Calculated properties

With PBEsol, we obtain for CsSnF$_2$Br (Cm) (-1.5% uniaxial strain along [010]) an energy relative to the unstrained cell of 0.441 meV/atom and a uniaxial stress, positive in tension of -0.353 GPa.

With OFR2, we obtain for ordered Ga$_{0.5}$Al$_{0.5}$N (Pmmn) (+1.5% shear strain between [010] and [001]) an energy relative to the unstrained cell of 1.617 meV/atom and a shear stress of 3.887 GPa.

With r2SCAN+D3(BJ), we obtain for PtS$_2$Cl$_2$ (C2/m) (+0.8% uniaxial strain along [010]) an energy relative to the unstrained cell of 0.445 meV/atom and a uniaxial stress, positive in tension of 0.861 GPa.

Calculations on RhAg$_4$ (I4/m) (-2.4% uniaxial strain along [001]) with PET-OMat-S (machine-learned potential) yield an energy relative to the unstrained cell of 1.612 meV/atom and a uniaxial stress, positive in tension of -1.176 GPa.

Calculations on ordered In$_{0.5}$Al$_{0.5}$Sb (P3m1) (-0.75% biaxial strain in the (0001) plane) with r2SCAN+rVV10 yield an energy relative to the unstrained cell of 1.298 meV/atom and a mean in-plane stress, positive in tension of -0.862 GPa.

With LDA, we obtain for CsK3H4 (I4/mmm) (+2.4% biaxial strain in the (001) plane) an energy relative to the unstrained cell of 2.828 meV/atom and a mean in-plane stress, positive in tension of 0.821 GPa.

With PET-OMat-S (machine-learned potential), we obtain for CsAgHfF6 (P312) (+4.5% shear strain between [1-100] and [11-20]) an energy relative to the unstrained cell of 0.694 meV/atom and a shear stress of 0.221 GPa.

With rev-vdW-DF2, we obtain for ordered PtSe$_{0.5}$S$_{0.5}$ (Fmmm) (-1.5% uniaxial strain along [100]) an energy relative to the unstrained cell of 1.638 meV/atom and a uniaxial stress, positive in tension of -1.741 GPa.

With MEAM (force field), we obtain for monoclinic NiTi (+1.2% shear strain between [100] and [010]) (remark: doubtful: it relaxed to a cell whose proportions differ from the given one's by over 8%) an energy relative to the unstrained cell of 0.801 meV/atom and a shear stress of 1.514 GPa.

With r2SCAN, we obtain for NaCdPO$_4$ (I$\bar{4}$) (-1.5% biaxial strain in the (100) plane) an energy relative to the unstrained cell of 1.555 meV/atom and a mean in-plane stress, positive in tension of -1.097 GPa.

Calculations on ZrSi$_2$C$_3$ (Imm2) (+3% uniaxial strain along [010]) with PET-OMAD-S (machine-learned potential) yield an energy relative to the unstrained cell of 5.856 meV/atom and a uniaxial stress, positive in tension of 4.950 GPa.

Calculations on ordered W$_{0.75}$Mo$_{0.25}$Se$_2$ (P$\bar{6}$m2) (+1.2% biaxial strain in the (0001) plane) with GFN1-xTB (tight binding) (remark: doubtful: it relaxed to a cell whose proportions differ from the given one's by over 8%) yield an energy relative to the unstrained cell of 3.173 meV/atom and a mean in-plane stress, positive in tension of 2.184 GPa.

Calculations on SrAg$_2$S$_2$ (I4$_1$/amd) (+2% uniaxial strain along [110]) with PBEsol yield an energy relative to the unstrained cell of 0.939 meV/atom and a uniaxial stress, positive in tension of 0.656 GPa.

Calculations on ordered HgSe$_{0.75}$Te$_{0.25}$ (R3m) (+2.4% biaxial strain in the (11-20) plane, other dimensions held) with r2SCAN yield an energy relative to the unstrained cell of 11.03 meV/atom and a mean in-plane stress, positive in tension of 2.257 GPa.

With rVV10, we obtain for W$_3$MoS$_2$Se$_6$ (P3m1) (+1.5% biaxial strain in the (0001) plane, other dimensions held) an energy relative to the unstrained cell of 6.348 meV/atom and a mean in-plane stress, positive in tension of 3.185 GPa.

Calculations on chalcopyrite ZnSnAs2 (I-42d) (-0.8% uniaxial strain along [001]) with PBEsol yield an energy relative to the unstrained cell of 0.264 meV/atom and a uniaxial stress, positive in tension of -0.436 GPa.

With rev-vdW-DF2, we obtain for Hg$_2$GeTe$_4$ (I$\bar{4}$) (+3.38% shear strain between [001] and [100]) an energy relative to the unstrained cell of 2.046 meV/atom and a shear stress of 0.573 GPa.

Calculations on TeS$_2$ (R$\bar{3}$m) (-2% biaxial strain in the (0001) plane) with PET-OMAD-S+D3(BJ) (machine-learned potential) (remark: doubtful: it relaxed to a cell whose proportions differ from the given one's by over 8%) yield an energy relative to the unstrained cell of 5.017 meV/atom and a mean in-plane stress, positive in tension of -1.806 GPa.

With LDA, we obtain for alpha-GeTe (R3m) (+3.6% shear strain between [11-20] and [1-100]) an energy relative to the unstrained cell of 4.675 meV/atom and a shear stress of 1.587 GPa.

With rSCAN, we obtain for wurtzite AlSb (+1.5% biaxial strain in the (0001) plane, other dimensions held) an energy relative to the unstrained cell of 5.537 meV/atom and a mean in-plane stress, positive in tension of 1.955 GPa.

With optB88-vdW, we obtain for ZrTe (P4/nmm) (-2.4% biaxial strain in the (001) plane) (remark: doubtful) an energy relative to the unstrained cell of 18.63 meV/atom.

Calculations on WCo (Pmma) (+1.5% biaxial strain in the (001) plane, other dimensions held) with r2SCAN (remark: doubtful) yield an energy relative to the unstrained cell of 12.58 meV/atom.

With PET-MAD-S 1.6+D3(BJ) (machine-learned potential), we obtain for Mg$_2$CdHg$_4$S$_7$ (R3m) (+1% biaxial strain in the (0001) plane) an energy relative to the unstrained cell of 1.342 meV/atom and a mean in-plane stress, positive in tension of 0.872 GPa.

Calculations on Pb$_3$ZnSTe$_2$Se (Pm) (+1.2% uniaxial strain along [001]) with PBEsol yield an energy relative to the unstrained cell of 0.381 meV/atom and a uniaxial stress, positive in tension of 0.341 GPa.